crystal; symmetry; method; remark; formation energy [eV per atom]; measured
Sr2Ca4GeO8; I4/mmm; DFT-r2SCAN; -; -2.84; -
CaTiO3; R-3; r2SCAN+D3(BJ)-ATM; -; -3.44; CaTiO3 (α): formation enthalpy = -1658.5 kJ/mol (298 K)
LiTaSe2; P-6m2; WC; -; -0.98; -
K2CaHfS4; P2/m; DFT-r2SCAN; -; -1.92; -
SrSc2O4 (strontium scandate); C2/m; rVV10; -; -3.38; -
ScMg3; P63/mmc; OFR2; -; -0.04; -
LaAuIn2Si; Imm2; DFT-HSE06; -; -0.45; -
Sc2InAlGa2N6; Pm; r2SCAN+D3(BJ)-ATM; -; -0.98; -
RbAu3Te2; P-3m1; DFT-r2SCAN; -; -0.41; -
LiAgCl2; I-42d; DFT-PBEsol; -; -1.14; -
Sc5Co4Pd; P4/mmm; DFT (LDA); doubtful: it includes the strain energy of another functional's geometry; -0.51; -
ScInCO; R-3m; DFT (LDA); -; -1.24; -
B1 aluminium nitride; -; DFT-HSE06; doubtful: it includes the strain energy of another functional's geometry; -1.40; AlN (wurtzite, P63mc): formation enthalpy = -318.4 kJ/mol (300 K)
TiZrNi2; Amm2; SevenNet-l3i5 (machine-learned potential); -; -0.43; -
MnAgGa; P63/mmc; DFT-HSE06; doubtful; -0.06; -
SrCuIrGe2; I-4m2; DFT-HSE06; -; -0.46; -